formula & symmetry & case & method & remark & result \\
\hline
Hf-O bond-breaking reaction in wet etching of Hf silicate by aqueous H$_3$PO$_4$ (cluster model Hf(OH)$_3$-OSi(OH)$_3$) & - & 3 further explicit waters, etchant at 1 mol/L, a path on which the metal first binds the new group & ωB97M-V/C-PCM//B3LYP-D4 & this method missed its lab check; includes the metal's uptake of water; the metal may hold too few waters; forms with a further bridge, which can be much lower, were left out & free energy of the pre-reaction complex with respect to the isolated reactants at 25 °C -87.0 kJ mol⁻¹; Gibbs free energy change at 25 °C from the separated reactants to transition state 1 (Hf-O bond-forming step) -35.2 kJ mol⁻¹; free energy of intermediate 1 (bond not yet cleaved, new ligand other than water bound to the metal) at 25 °C with respect to the separated reactants -100.8 kJ mol⁻¹; second-intermediate free energy referenced to the free reactants (bond not yet broken, entering group other than water bonded to the metal, 25 °C) -79.6 kJ mol⁻¹; ΔG(TS3, Hf–O cleavage) vs. separated reactants at 25 °C -58.3 kJ mol⁻¹; free energy of the product complex with respect to the isolated reactants at 25 °C -72.3 kJ mol⁻¹ \\
amorphous In-Ga-Zn oxide (In:Ga:Zn = 2:1:1) & - & In atom (bonded to 5 O; 3.10 Å from the defect) at interstitial H (charge -1; as H on metal; nearest metals Ga at 1.8 Å, In at 2.0 Å, Zn at 2.5 Å, In at 3.1 Å and Ga at 3.2 Å) & HSE06 on r2SCAN geometries & such values missed their lab check, which had only other elements; a learned potential made the glass; usually not the lowest form at this charge; the sign means little, as η is near 1 & indium-115 quadrupolar coupling C_Q 229 MHz \\
reaction Ti(CH3NCH2)(N(CH3)2)2(Cp)* → Ti(N(CH3)2)2(Cp)* + CH3NCH2* on Si-terminated C54-TiSi2(111) & - & - & harmonic transition-state theory on RPBE//rev-vdW-DF2 & - & log10(k$_1$/s⁻¹), forward step, T = 200 °C -6.5; log10(k$_1$/s⁻¹), forward step, T = 300 °C -3.1; log10(k$_1$/s⁻¹), forward step, T = 400 °C -0.7; log10 of the reverse rate constant in s⁻¹ at 300 °C, per site at unit coverages -3.9 \\
zinc-blende CdS & F-43m & Zr on Cd's site & DD-RSH-CAM & - & emission FWHM at 300 K for hole capture in charge state +1 0.40 eV \\
BPSG with an atomic ratio B:P:Si = 3:2:14 (modeled as Si$_{28}$B$_6$P$_4$O$_{75}$) & - & one He atom, at one cell's lowest site, centred 2.97 Å from the nearest atom of the undisturbed glass, closest contact He to O 2.97 Å & rev-vdW-DF2 on r2SCAN+rVV10 geometries & not checked against measurements; the glass is a bond-switching model & solution energy E$_{sol}$ (gas-phase reference, negative = bound) -0.06 eV \\
m-hafnia & - & O vacancy defect (VO), charge -1, spin 1/2, on the O site with 4 Hf at a mean 2.20 Å, about C1 symmetry, nucleus: Hf with 6 O at 2.05 to 2.25 Å, 3.39 Å from the atom with the most spin & r2SCAN on HSE06 geometries & hardly checked against measurements for such a metal; the orbital term is left out, and may be large; the isotropic part lacks core polarization & isotropic hyperfine coupling constant of ¹⁷⁷Hf 52.6 MHz; ¹⁷⁷Hf anisotropic hyperfine parameter b (A∥ = a + 2b) 4.30 MHz \\
H-terminated Si(110) (one H per top Si atom) with 4.8 H per nm² additionally adsorbed & - & reaction H(g) → H(surface), 1.25 nm² cell & rev-vdW-DF2//r2SCAN+rVV10 & r2SCAN+rVV10 missed its lab check on metals; a rebuilt layer, which a real surface needn't reach & average ΔE of reaction over the coverage range from zero to the present coverage -2.35 eV \\
third transition state in the aqueous cleavage of the Si-O bond of Si(OSi(OH)3)2F-OSi(OH)3 (a cluster model of SiO2) by HF2⁻ & - & 3 further explicit waters, etchant at 1 mol/L, associative path; at this point: Si-O breaks & B3LYP-D4/C-PCM & - & r(Si–O_leaving) 2.232 angstrom; magnitude of the unstable-mode frequency 119 1/cm \\
rutile titanium dioxide & - & Mo-for-Ti substitution (MoTi) & G0W0@r2SCAN + r2SCAN relaxation energies & less sure for a partly filled d or f shell; the host's gap is unsure; not converged with the cell's size; not checked against measurements & E(+/2+) - E$_{VBM}$ 2.15 eV \\
amorphous In2O3 & - & O atom (bonded to 4 In at 2.14 to 2.32 Å), defect-free, quenched sample 3 & HSE06 on r2SCAN geometries & such values missed their lab check; a learned potential made the glass & ¹⁷O quadrupole coupling constant (C_Q) -2.16 MHz \\
Pt3Al & I4/mcm & r2SCAN structure & LAK + Boltzmann transport with a constant mean free path & the same calculation in r2SCAN missed its lab check; the lattice has imaginary phonons at 295 K in one or more functionals; the mean Hall coefficient's sign depends on the scattering that is assumed & ordinary low-field Hall coefficient R$_H$ for B ∥ a at 295 K (negative for electrons) -0.481 ×10⁻¹⁰ m³/C; low-field ordinary R$_H$ (295 K, H ∥ c) 0.711 ×10⁻¹⁰ m³/C; orientationally averaged weak-field ordinary Hall coefficient at 295 K -0.083 ×10⁻¹⁰ m³/C \\
Mo (molybdenum) & - & migration of the Si$_{Mo}$–v$_{Mo}$ pair, path: the lowest for long-range travel & PBEsol & a rival form or path lies close; this method missed its lab check & ΔP$_{min}$, lowest principal value of the transition-state elastic dipole tensor less the orientational average of the ground-state one (P > 0 for expansion) -5.1 eV; intermediate principal component of the activation elastic dipole, saddle point minus orientation-averaged ground state (positive if it expands the crystal) 0.4 eV; maximum eigenvalue of the elastic dipole difference P$_{saddle}$ − ⟨P$_{gs}$⟩, with ⟨ ⟩ the average over orientations (positive = expansive) 2.7 eV \\
aqueous wet-etch step in which two HF together break the Zr-O bond of the ZrO$_2$ model Zr(OH)$_3$-OZr(OH)$_3$ & - & 3 further explicit waters, etchant at 1 mol/L, its parts already together, a path on which the metal first binds the new group & PBE0-D3(BJ)/SMD//B3LYP-D4 & this method missed its lab check; includes the metal's uptake of water; the metal may hold too few waters; forms with a further bridge, which can be much lower, were left out & Gibbs free energy at 25 °C of the 3rd intermediate (bond uncleaved, newly coordinated non-aqua ligand on the metal) minus that of the isolated reactants -107.5 kJ mol⁻¹; relative Gibbs energy of TS4 (Zr-O bond breaking, 25 °C, separated reactants set to zero) -103.5 kJ mol⁻¹; free energy of the product complex with respect to the isolated reactants at 25 °C -110.9 kJ mol⁻¹ \\
fully strained Al$_{0.25}$Ga$_{0.75}$N on (0001) GaN & - & Ga atom (bonded to 1 H at 1.83 Å and 4 N at 1.98 to 2.03 Å; bonded to the added H; 6.1 Å into the Al0.25Ga0.75N from the interface at the N face (000-1) of GaN) at interstitial H (charge -1; 5.4 Å into the Al0.25Ga0.75N from the interface at the N face (000-1) of GaN) in a stack & PBEsol ΔSCF on HSE06 geometries & atoms' shifts narrowly missed their lab check; one small model of the interface; the alloy is an ordered stand-in; includes this model's interface dipole & ΔBE(Ga 2p) vs. the interior average of defect-free GaN -0.59 eV; initial-state part of ΔE$_B$(Ga 2p) w.r.t. the mean E$_B$ of interior sites in GaN with the defect absent -0.60 eV; final-state contribution to the Ga 2p binding-energy shift relative to the mean line inside defect-free GaN 0.01 eV \\
amorphous In-Ga-O with In:Ga = 1:2 & - & O atom (bonded to 3 Ga; 3.12 Å from the defect) at interstitial H (charge -1; as a hydroxyl; nearest metals Ga at 2.5 Å, In at 2.6 Å, Ga at 2.6 Å, In at 2.8 Å and Ga at 2.9 Å) & HSE06 on r2SCAN geometries & such values missed their lab check; a learned potential made the glass; metals trap two of the electrons, and in HSE06 such forms are almost never as stable as charge +1; includes a lasting rearrangement of the glass & ¹⁷O quadrupole coupling constant (C_Q) 4.80 MHz \\
Si(001)-(2×1) with spectator H adatoms and a single C atom in the closest equivalent top-layer site without a direct bond to the reaction site & - & reaction SiH2Cl2(g) → SiH2Cl* + Cl* (dissociative adsorption) at the two atoms of one dimer (bare Si and bare Si), 2.36 nm² cell & r2SCAN+rVV10 & - & ΔZPE‡ (transition state minus adsorbed state) -0.01 eV; zero-point correction to E$_{TS}$, with the separated reactants as the zero of energy 0.00 eV; ZPE shift of the initial-state adsorption energy (before reaction) 0.01 eV; zero-point vibrational energy (ZPVE) correction to the reaction energy of the product relative to the separated reactants 0.02 eV \\
adsorbed SiH$_2$Cl$_2$ on unpassivated Ge(100) with a p(2×2) buckled-dimer reconstruction & - & coverage 0.78 per nm², reacted: split into SiH2Cl (on Ge) and Cl (on Ge), 1 Si-Cl bond opened & HSE06-D3//r2SCAN+rVV10 & the same calculation in r2SCAN+rVV10 missed its lab check; other products may be lower & energy change on reactive adsorption of the gas-phase molecule (negative if exothermic) -1.72 eV \\
reaction of the OH⁻ anion with SiF$_3$–OSiH$_3$ (model compound for SiO$_2$) that cleaves the Si–O linkage in water & - & 3 further explicit waters, etchant at 1 mol/L, associative path & ωB97M-V/SMD//B3LYP-D4 & this method missed its lab check; no saddle was found, so a constrained structure stands in for it; in ωB97M-V/SMD it lies below a neighboring minimum, so is no barrier from that side & Gibbs free energy of the first transition state (Si-O bond formation and H transfer) relative to the separated reactants at 25 °C 32.6 kJ mol⁻¹ \\
gas-phase reaction RuF5 + SiH4 → RuHF4 + SiH3F & - & - & PBE0-D3(BJ) & not checked against measurements; the reactants first form a complex; oxidative addition wasn't searched & enthalpy of activation at 298 K (one step, relative to separated reactants) -49.2 kJ mol⁻¹; entropy of activation at 298 K and 1 bar (elementary step, from separated reactants) -145 J/(mol K) \\
free-standing (001) nanosheet of β-Ga$_2$O$_3$ (C2/m) containing 6 layers of cations & - & indexed on a 12.2 × 3.0 × 5.8 Å cell, 2×1 cell, with 2 HF taken up on each face per 37 Å² cell & r2SCAN+rVV10 & not checked against measurements & ⟨d(F–cation)⟩ for surface F bound to 1 cation 1.78 angstrom; ⟨q$_{Bader}$⟩ for surface F coordinated by 1 cation -0.74 e; average metal–oxygen bond distance for surface O bonded to 3 cations 1.86 angstrom; average Bader charge of 3-fold coordinated surface O -1.28 e; average metal–oxygen bond distance for surface O bonded to 4 cations 2.01 angstrom; average Bader charge of 4-fold coordinated surface O -1.32 e \\
clean copper (111) surface & - & reaction [C2H3O2]* + MoO2Cl2 → Cl* + [C2H3O2]MoO2Cl* at a full inhibitor layer of acetic acid (bound by AcOH → C2H3O2* + ½ H2; 6.7 per nm²), 1.48 nm² cell, gas at 10 Pa & transition-state theory on rev-vdW-DF2//r2SCAN+rVV10 & not checked against measurements; from a constrained structure, not a true saddle; the product can fall back, so it assumes a further step that takes 1 s; the top may be a constrained point on the way into the layer; with estimated vibrations & log10 of the net turnover frequency in s⁻¹ at 250 °C, neglecting competing reactions -10.1; log10 of the net turnover frequency in s⁻¹ at 400 °C, neglecting competing reactions -10.7; log10 of the net turnover frequency in s⁻¹ at 550 °C, neglecting competing reactions -11.0 \\
Si$_2$H$_6$* dissociation into SiH$_3$SiH$_2$* + H* on the Ru(0001) surface at an acac coverage of 1.9 nm⁻² & - & 1.59 nm² cell, acac: acetylacetonate & optB88-vdW//rev-vdW-DF2 & the same calculation in rev-vdW-DF2 missed its lab check on clean surfaces' barriers & saddle-point energy with respect to the gaseous reactant -4.30 eV \\
N_O in low-density a-InGaZnO$_4$ (5.24 g/cm³) & - & at an O site originally bonded to Ga at 1.81 Å, Ga at 1.86 Å, Zn at 2.00 Å & HISS & a learned potential made the glass; not checked against measurements, and a related check on crystals missed; one site in one model; includes a lasting rearrangement of the glass & E$_{CBM}$ - E(-/+) 1.27 eV; E(-/+) - E$_{VBM}$ 2.21 eV \\
2H-tungsten disulfide & P6$_3$/mmc & Ba-for-W substitution (BaW) & r2SCAN+rVV10 with HSE06 band edges & a further charge may be stable & lowest value of q among the stable charge states -2 e \\